{"compound": "Ca_i in amorphous Si₃N₄", "system": "electron chemical potential at midgap", "method": "r2SCAN+rVV10 on r2SCAN geometries", "remark": "not checked against measurements; a learned potential made the glass; no lower charge was tried; the guest binds to a flaw of the glass in some cells", "most stable charge state [e]": 0.00}
{"compound": "an extra Zn atom in hydrogenated amorphous silicon nitride (SiN:H) with 20% H", "system": "Fermi level at mid-gap", "method": "HSE06 on r2SCAN geometries", "remark": "not checked against measurements; the glass is a bond-switching model; no lower charge was tried; the guest binds to a flaw of the glass in some cells", "most stable charge state [e]": 0.00}
{"compound": "silicon carbide", "space_group": "P6₃mc", "system": "H_i at a pure-edge threading dislocation with b = 1/3⟨11-20⟩, 4H, Burgers vector b = 1/3⟨11-20⟩, dislocation line ∥ [0001], (1-100) glide plane, most stable core found, one defect every 10.1 Å along the dislocation", "method": "HSE06 on r2SCAN geometries", "remark": "not checked against measurements", "most stable charge state (at the core, Fermi level at mid-gap) [e]": -1, "most stable charge state (in the bulk, Fermi level at mid-gap) [e]": 1, "transition level above the bulk valence band (+1/0, at the core) [eV]": 1.20, "transition level above the bulk valence band (0/-1, at the core) [eV]": 1.56, "transition level above the bulk valence band (+1/-1, in the bulk) [eV]": 1.78}
{"compound": "extra Li atom in organosilicate glass (SiCOH) with one methyl group to each Si", "system": "electron chemical potential at midgap", "method": "PBEsol on r2SCAN geometries", "remark": "not checked against measurements; the glass is a bond-switching model", "most stable charge state [e]": 1}
{"compound": "extra zinc atom in compacted amorphous SiO₂", "system": "electron chemical potential at midgap", "method": "PBEsol on r2SCAN geometries", "remark": "not checked against measurements; the glass is a bond-switching model; no lower charge was tried", "most stable charge state [e]": 0.00}
{"compound": "extra zinc atom in amorphous SiOₓ where x = 1.5", "system": "electron chemical potential at midgap", "method": "DD-PBE0 on r2SCAN geometries", "remark": "not checked against measurements; the glass is a bond-switching model; no lower charge was tried", "most stable charge state [e]": 0.00}
{"compound": "gallium nitride", "space_group": "P6₃mc", "system": "H_i at the mixed-type threading dislocation (b = a+c), b = 1/3⟨11-23⟩, line direction [0001], slip plane (1-100), lowest-energy core found, one defect every 10.4 Å along the line", "method": "HSE06 on r2SCAN geometries", "remark": "not checked against measurements", "most stable charge state (at the core, Fermi level at mid-gap) [e]": 1, "most stable charge state (in the bulk, Fermi level at mid-gap) [e]": 1, "transition level above the bulk valence band (+1/-1, at the core) [eV]": 2.20, "transition level above the bulk valence band (+1/-1, in the bulk) [eV]": 2.83}
{"compound": "interstitial Sb atom in OSG (SiCOH) with two methyl groups per three Si atoms", "system": "electron chemical potential at midgap", "method": "PBEsol on r2SCAN geometries", "remark": "not checked against measurements; the glass is a bond-switching model", "most stable charge state [e]": 0.00}
{"compound": "silicon", "space_group": "Fd-3m", "system": "substitutional Bi on the Si site at the 30° Shockley partial dislocation, Burgers vector 1/6⟨112⟩, line along ⟨110⟩, glide plane (111), core structure: glide set, with its core atoms paired along the line, one defect per 15.4 Å of line", "method": "HSE06 on r2SCAN geometries", "remark": "not checked against measurements", "most stable charge state (at the core, Fermi level at mid-gap) [e]": 1, "most stable charge state (in the bulk, Fermi level at mid-gap) [e]": 1, "transition level above the bulk valence band (+1/0, at the core) [eV]": 0.95}
{"compound": "Sc_i in amorphous Al₂O₃", "system": "electron chemical potential at midgap", "method": "PBEsol on r2SCAN geometries", "remark": "not checked against measurements; a learned potential made the glass", "most stable charge state [e]": 3}
{"compound": "an extra K atom in amorphous sp²-bonded BN", "system": "Fermi level at mid-gap", "method": "HSE06 on r2SCAN geometries", "remark": "not checked against measurements; the glass is a bond-switching model; the guest binds to a flaw of the glass in some cells", "most stable charge state [e]": 1}
{"compound": "Mo_i in amorphous La₂O₃", "system": "electron chemical potential at midgap", "method": "DFT (r2SCAN)", "remark": "not checked against measurements; a learned potential made the glass", "most stable charge state [e]": 5}
{"compound": "Ir_i in amorphous Si₃N₄", "system": "electron chemical potential at midgap", "method": "DD-PBE0 on r2SCAN geometries", "remark": "not checked against measurements; a learned potential made the glass; no lower charge was tried; the guest binds to a flaw of the glass in some cells", "most stable charge state [e]": -1}
{"compound": "Li_i in amorphous LaAlO₃", "system": "electron chemical potential at midgap", "method": "DD-PBE0 on r2SCAN geometries", "remark": "not checked against measurements; a learned potential made the glass", "most stable charge state [e]": 1}
{"compound": "an extra Ca atom in amorphous Ta2O5", "system": "Fermi level at mid-gap", "method": "r2SCAN+rVV10 on r2SCAN geometries", "remark": "not checked against measurements; a learned potential made the glass", "most stable charge state [e]": 2}
{"compound": "Ru_i in amorphous In₂O₃", "system": "electron chemical potential at midgap", "method": "DFT (r2SCAN)", "remark": "not checked against measurements; a learned potential made the glass; charge or spin leaves the guest in some cells; an electronic state is unsure", "most stable charge state [e]": 4}